| compound | system | theory | remark | result |
|---|---|---|---|---|
| RhCl(CO) on N/Rh(111) at an N precoverage of 6.0 atoms/nm² | periodic surface cell of 1.01 square nanometres | RPBE//rev-vdW-DF2 | the same calculation in rev-vdW-DF2 missed its lab check on clean surfaces; the layer has a lower arrangement that the search missed | formation energy w.r.t. Rh(s) + CH₄(g) + H₂O(g) + HCl(g) + H₂(g) 1.82 eV; adsorption energy relative to that on the clean surface (positive = destabilized) 0.69 eV |
| Ru(C2H5)Cp(CO) adsorbed on Ru(10-15) | - | RPBE//rev-vdW-DF2 | the same calculation in rev-vdW-DF2 missed its lab check | reaction energy to form it from solid ruthenium and gaseous CH₄, H₂O and H₂ 8.47 eV |
| AlHCp adsorbed on Al/Sc-terminated Al3Sc(111) | - | rev-vdW-DF2 | this method missed its lab check | formation energy w.r.t. Al(s) + CH₄(g) + H₂(g) 4.68 eV |
| CH₃N(CH)NH adsorbate on Pt(111) | - | r2SCAN+rVV10//rev-vdW-DF2 | the same calculation in rev-vdW-DF2 missed its lab check | formation energy E_f with respect to gaseous CH₄, NH₃ and H₂ 3.14 eV |
| CHCHCH adsorbed on Si-terminated hexagonal MoSi2(10-11) | - | rev-vdW-DF2 | this method missed its lab check | ΔEf [CH₄(g)/H₂(g) reference] 2.33 eV |
| SiClI adsorbed on Co/Si-terminated CoSi(100) | - | r2SCAN+rVV10//rev-vdW-DF2 | the same calculation in rev-vdW-DF2 missed its lab check; the slab's lower magnetic state isn't used | E_form using HCl, SiH₄, HI and H₂ gases as references -3.30 eV |
| Ta vacancy in amorphous Ta₅₀N₃₂O₁₈ | averaged over sites | PBEsol on r2SCAN geometries | not checked against measurements; a learned potential made the glass; sites were chosen for an easy hop of the host's atom | Ta vacancy formation energy, bulk tantalum reference 0.86 eV |
| MoH(CO)3 adsorbed on Mo(110) | - | rev-vdW-DF2 | this method missed its lab check | reaction energy to form it from solid molybdenum and gaseous CH₄, H₂O and H₂ 2.20 eV |
| cyclo-C(CHC)CCHCHCH adsorbed on Ir(111) | - | r2SCAN+rVV10//rev-vdW-DF2 | the same calculation in rev-vdW-DF2 missed its lab check | ΔEf [CH₄(g)/H₂(g) reference] 7.86 eV |
| PH adsorbate on Cu(111) | - | r2SCAN+rVV10//rev-vdW-DF2 | the same calculation in rev-vdW-DF2 missed its lab check | ΔEf [PH₃(g)/H₂(g) reference] -0.88 eV |
| N on O's site in amorphous In-Ga-Zn oxide (In:Ga:Zn = 1:1:4) | at an O site originally bonded to Ga at 1.84 Å, Zn at 1.99 Å, In at 2.18 Å, Zn at 2.25 Å, Fermi level at the conduction band minimum, against ½N2 and ½O2 | HSE06 | a learned potential made the glass; not checked against measurements, and a related check on crystals missed; a single hole may be bound too weakly; one site in one model | formation energy in charge state 0 4.70 eV |
| amorphous InGaZnO₄ (quenching rate = 3 K/ps) with one O atom replaced by N | averaged over sites, Fermi level at EC, chemical potentials from ½N₂ and ½O₂ | HSE06 | a learned potential made the glass; not checked against measurements, and a related check on crystals missed | formation energy in charge state +1 5.62 eV; formation energy in charge state -1 3.73 eV |
| missing O atom near the interface of amorphous SiO₂ with amorphous InGaZnO₄ | 0.7 Å from interface 2 in a-InGaZnO₄, coordinated by 1 In, 1 Si and 1 Zn, EF at the a-InGaZnO₄ VBM, chemical potential referenced to O₂ molecules | HSE06 | one site in one model; not checked against measurements | defect formation energy in charge state +1 1.92 eV; defect formation energy in charge state 0 4.88 eV |
| SiCl₃ on the Si-terminated IrSi(011) surface (axes b < a < c) | - | r2SCAN+rVV10//rev-vdW-DF2 | the same calculation in rev-vdW-DF2 missed its lab check; some starts fell apart, so it may be short-lived | formation energy E_f with respect to gaseous HCl, SiH₄ and H₂ -4.22 eV |
| Al(CH3)Cp adsorbed on Al/Ni-terminated NiAl(110) | - | r2SCAN+rVV10//rev-vdW-DF2 | the same calculation in rev-vdW-DF2 missed its lab check | formation energy w.r.t. Al(s) + CH₄(g) + H₂(g) 5.89 eV |
| MoO(NH2) adsorbed on Mo/N-terminated β-Mo2N(001) | - | r2SCAN+rVV10//rev-vdW-DF2 | the same calculation in rev-vdW-DF2 missed its lab check | reaction energy to form it from solid molybdenum and gaseous NH₃, H₂O and H₂ -1.94 eV |
| oxygen interstitial defect in a-In-Ga-O, In/Ga = 2/1 | site whose q = 0 relaxed structure is a peroxide, In–O distances 2.10 and 2.12 Å to one O and 2.27 and 2.33 Å to its partner, n-type limit with EF at the CBM, ½O₂ reservoir | HSE06 | a learned potential made the glass; not checked against measurements, and a related check on crystals missed; a single hole may be bound too weakly; one site in one model | formation energy in charge state -1 0.94 eV |
| substitutional F on the O site in amorphous In-Zn-O (In:Zn = 2:1) | n-type limit (EF at the CBM), ½F₂ and ½O₂ reservoirs, O site with pre-defect bonds to In of 2.13, 2.17, 2.18 and 2.24 Å | HISS | a learned potential made the glass; not checked against measurements; one site in one model | formation energy in charge state +1 -1.23 eV |
| SiF₂N(CH₃)₂ on MnP-type RhSi(011), Si-terminated, in the b < a < c axis setting | - | r2SCAN+rVV10//rev-vdW-DF2 | the same calculation in rev-vdW-DF2 missed its lab check | formation energy with gas-phase CH₄, NH₃, SiH₄, HF and H₂ molecules as reference -3.43 eV |
| substitutional F on the O site in amorphous In-Ga-O (In:Ga = 3:1) | where the host O had bonds of 1.91 Å to Ga and 2.20, 2.21 and 2.33 Å to In, Fermi level at the bottom of the conduction band, with respect to 1/2 F₂ and 1/2 O₂ | r2SCAN | a learned potential made the glass; not checked against measurements; one site in one model | formation energy in charge state +1 -1.10 eV |
| CCCC(ads) on Si-terminated WSi₂(112), tetragonal phase | - | optB88-vdW//rev-vdW-DF2 | the same calculation in rev-vdW-DF2 missed its lab check | ΔEf [CH₄(g)/H₂(g) reference] 7.14 eV |
| an O vacancy holding one H in amorphous In-Ga-Zn oxide (In:Ga:Zn = 2:3:1) | mean over 3 sites with 1 In + 2 Ga + 1 Zn around the site, Fermi level at the conduction band minimum, against ½O2 and ½H2 | HSE06 | a learned potential made the glass; not checked against measurements; some of its traps are shallow in r2SCAN, and may ionise in a larger cell | formation energy in charge state -1 4.94 eV |
| interstitial O in amorphous In-Ga-Zn oxide (In:Ga:Zn = 1:1:2) | at a site where it rests at charge 0 as a peroxide ion, with O bonded to Ga at 1.97 Å, Ga at 2.05 Å, and O bonded to Ga at 1.92 Å, Zn at 1.95 Å, Fermi level at the conduction band minimum, against ½O2 | DD-PBE0 | a learned potential made the glass; not checked against measurements, and a related check on crystals missed; one site in one model; includes a lasting rearrangement of the glass | formation energy in charge state -2 -1.54 eV |
| adsorbed CH₂C(C)CH species on the N-terminated (101̄1) facet of ε-phase TaN | - | optB88-vdW//rev-vdW-DF2 | the same calculation in rev-vdW-DF2 missed its lab check | ΔEf [CH₄(g)/H₂(g) reference] 3.97 eV |
| NbH2Cp adsorbed on Si-terminated NbSi2(10-12) | - | rev-vdW-DF2 | this method missed its lab check; the surface itself rearranges | formation energy w.r.t. Nb(s) + CH₄(g) + H₂(g) 2.65 eV |